optB88-vdW//rev-vdW-DF2 run on SiH2I2* → SiH2I* + I* step on Ni-terminated δ-Ni2Si(100), indexed with b < a < c, at an Si precoverage of 13.4 nm⁻², 1.05 nm² cell (remark: the same calculation in rev-vdW-DF2 missed its lab check on clean surfaces' barriers; the surface itself rearranges; the saddle is mainly another motion than the bond's breaking; it binds differently on the clean surface) finished: ΔΔE_TS (covered − clean, each vs. gas phase) = 1.86 eV
rev-vdW-DF2 run on adsorbed HCHO → adsorbed CH2 + adsorbed O on Ir(111) bearing 2.5 Me-amd ligands per nm², 1.61 nm² cell, Me-amd: N,N'-dimethylacetamidinate (remark: this method missed its lab check on clean surfaces' barriers; the clean surface's value is doubtful; the clean surface's cell may differ in width) finished: ΔΔE_TS (covered − clean, each vs. gas phase) = 0.07 eV
rev-vdW-DF2 run on the reaction Al(CH3)3* → Al(CH3)2* + CH3* on Al-terminated Al3Ta(110) precovered with 8.6 Cl per nm², 1.4 nm² cell (remark: this method missed its lab check on clean surfaces' barriers; the layer has a lower arrangement that the search missed; the surface itself rearranges; counts from the reactant's rearranged layer; the top may be too high, as its layer is in a higher form than the reactant's; may include a further rebuilding of the surface; the clean surface was searched harder than the layer; only an estimate, as no saddle converged; it binds differently on the clean surface; the clean surface's value is doubtful) finished: ΔΔE_TS (covered − clean, each vs. gas phase) = 1.16 eV
r²SCAN+rVV10//rev-vdW-DF2 run on dissociation of adsorbed Mo(CH2CHCHCH2)3 into adsorbed Mo(CH2CHCHCH2)2(CH2CHCCH2) and H on O-precovered Mo(110) (11.4 O atoms per nm²), 1.75 nm² cell (remark: the same calculation in rev-vdW-DF2 missed its lab check on clean surfaces' barriers; the layer has a lower arrangement that the search missed; the barrier may be far too high, as the path may not begin at the reactant's lowest pose; the layer rearranges into a higher form than its reference, and a lower one may exist; the clean surface was searched harder than the layer; it binds differently on the clean surface) finished: ΔΔE_TS (covered − clean, each vs. gas phase) = 5.38 eV
rev-vdW-DF2 run on SiH3Cl* ⟶ SiH3* + Cl* on a 9.1 nm⁻² Cl-precovered, Si-terminated NbSi2(10-12) surface, 1.53 nm² cell (remark: this method missed its lab check on clean surfaces' barriers; the layer has a lower arrangement that the search missed; the barrier may be too high, as the path starts above the reactants' lowest state; the surface itself rearranges; counts from the reactant's rearranged layer; the top may be too high, as its layer is in a higher form than the reactant's; the search may have missed a lower arrangement of the layer; may include a further rebuilding of the surface; it binds differently on the clean surface) finished: ΔΔE_TS (covered − clean, each vs. gas phase) = 2.95 eV
RPBE//rev-vdW-DF2 run on elementary step HCOOH* → COOH* + H* on EtCp-covered Rh(211) (1.7 EtCp nm⁻²), 1.78 nm² cell (remark: the clean surface's cell may differ in width) finished: ΔΔE_TS (covered − clean, each vs. gas phase) = 0.08 eV
RPBE//rev-vdW-DF2 run on the reaction CoH(PF3)4* → CoH(PF3)3* + PF3* on Co/Si-terminated CoSi(100) precovered with 10.2 H per nm², 1.56 nm² cell (remark: only an estimate, as no saddle converged; the clean surface's value is doubtful) finished: ΔΔE_TS (covered − clean, each vs. gas phase) = 2.11 eV
RPBE//rev-vdW-DF2 run on (CH3)2NNH2* → N(CH3)2* + NH2* step on acac-precovered Ru(0001) (2.5 acac nm⁻²), 1.59 nm² cell, acac: acetylacetonate (remark: the clean surface's cell may differ in width) finished: ΔΔE_TS (covered − clean, each vs. gas phase) = 0.66 eV
r²SCAN+rVV10//rev-vdW-DF2 run on the reaction Ni(dmap)2* → Ni(CH3N(CH3)CH2C(CH3)O)(dmap)* + H* on Ni/Si-terminated NiSi(111) precovered with 3.9 CH3 per nm², 1.54 nm² cell, dmap: 1-dimethylamino-2-propoxide (remark: the same calculation in rev-vdW-DF2 missed its lab check on clean surfaces' barriers; the barrier may be far too high, as the path may not begin at the reactant's lowest pose; the layer rearranges into a higher form than its reference, and a lower one may exist; the clean surface was searched harder than the layer; it binds differently on the clean surface) finished: ΔΔE_TS (covered − clean, each vs. gas phase) = 3.71 eV
r²SCAN+rVV10//rev-vdW-DF2 run on reaction Ni(CH2CHCH2)(Cp)* → Ni(Cp)* + CH2CHCH2* on Si-terminated NiSi2(111) precovered with 15.6 Ni per nm², 1.15 nm² cell (remark: the same calculation in rev-vdW-DF2 missed its lab check on clean surfaces' barriers; DFT didn't follow the whole path; it binds differently on the clean surface) finished: ΔΔE_TS (covered − clean, each vs. gas phase) = -0.50 eV
RPBE//rev-vdW-DF2 run on surface Al(CH3)2Cl splitting into Al(CH3)Cl and CH3, all adsorbed, on Al/Sc-terminated Al3Sc(111) precovered with 7.7 Br per nm², 1.16 nm² cell (remark: it binds differently on the clean surface) finished: ΔΔE_TS (covered − clean, each vs. gas phase) = 3.13 eV
rev-vdW-DF2 run on reaction RhCl(CO)2* → RhCl(CO)* + CO* on Si-terminated MnP-type RhSi(011) (axes b < a < c) precovered with 20.2 Rh per nm², 1.58 nm² cell (remark: this method missed its lab check on clean surfaces' barriers; the surface itself rearranges; the clean surface's value is doubtful) finished: ΔΔE_TS (covered − clean, each vs. gas phase) = -1.66 eV
r²SCAN+rVV10//rev-vdW-DF2 run on Cl loss from AlCl3* to give AlCl2* and Cl* on the Al-terminated (100) facet of RuAl already carrying 13.0 F adatoms per nm², 1.07 nm² cell (remark: the same calculation in rev-vdW-DF2 missed its lab check on clean surfaces' barriers; the barrier may be too high, as the path starts above the reactants' lowest state; the saddle has no imaginary mode on a rigid slab; the surface itself rearranges; the layer rearranges into a higher form than its reference, and a lower one may exist; it binds differently on the clean surface; the clean surface's value is doubtful) finished: ΔΔE_TS (covered − clean, each vs. gas phase) = 0.43 eV
r²SCAN+rVV10//rev-vdW-DF2 run on reaction Cu(P(CH3)3)(acac)* → Cu(P(CH3)3)* + acac* on Al-terminated θ-CuAl2(001) precovered with 15.9 Al per nm², 1.83 nm² cell, acac: acetylacetonate (remark: the same calculation in rev-vdW-DF2 missed its lab check on clean surfaces' barriers; the saddle has no imaginary mode on a rigid slab; it binds differently on the clean surface; the clean surface's value is doubtful) finished: ΔΔE_TS (covered − clean, each vs. gas phase) = 0.75 eV
r²SCAN+rVV10//rev-vdW-DF2 run on reaction Ti(N(CH3)2)2Cl2* → Ti(N(CH3)2)Cl2* + N(CH3)2* on Si-terminated C54-TiSi2(111) precovered with 8.8 Si per nm², 1.36 nm² cell (remark: the same calculation in rev-vdW-DF2 missed its lab check on clean surfaces' barriers; DFT didn't follow the whole path; it binds differently on the clean surface) finished: ΔΔE_TS (covered − clean, each vs. gas phase) = 0.75 eV
optB88-vdW//rev-vdW-DF2 run on SiH3Cl* dissociation into SiH2Cl* and H* on the Si-terminated (112) surface of tetragonal WSi2 with 6.4 preadsorbed Br atoms per nm², 1.24 nm² cell (remark: the same calculation in rev-vdW-DF2 missed its lab check on clean surfaces' barriers; the layer has a lower arrangement that the search missed; the surface itself rearranges; the layer rearranges into a higher form than its reference, and a lower one may exist; the clean surface's value is doubtful; it binds differently on the clean surface) finished: ΔΔE_TS (covered − clean, each vs. gas phase) = 0.90 eV
RPBE//rev-vdW-DF2 run on I loss from SiH2I2* to give SiH2I* and I* on the Si-terminated (110) facet of Mo3Si already carrying 17.0 O adatoms per nm², 1.35 nm² cell (remark: the layer has a lower arrangement that the search missed; the surface itself rearranges; counts from the reactant's rearranged layer; the top may be too high, as its layer is in a higher form than the reactant's; the search may have missed a lower arrangement of the layer; may include a further rebuilding of the surface; only an estimate, as no saddle converged; it binds differently on the clean surface) finished: ΔΔE_TS (covered − clean, each vs. gas phase) = 1.85 eV